Computed values

Calculations on a Si vacancy near the interface of SiO2 on Si(111) (0.9 Å into the Si from interface 1, at a site bonded to 1 O + 3 Si) with hybrid DFT (HSE06) (remark: one site in one model; this method missed its lab check) yield an a$_{iso}$ (29Si, atom with the most spin, q = -1) of -369.0 MHz.